Computed values

Compound & System & Method & Remark & Isotropic H-1 hyperfine coupling of the atom with the most spin (charge state 0) [MHz] \\
\hline
interstitial H atom in the vicinity of the a-Al₂O₃/a-SiO₂ interface & depth of 3.6 Å in amorphous SiO₂ from interface 1, 1 O neighbor(s) in charge state +1, 1 Si neighbor(s) in charge state -1 & HSE06 hybrid DFT & one site in one model; this method missed its lab check & 1457.6 \\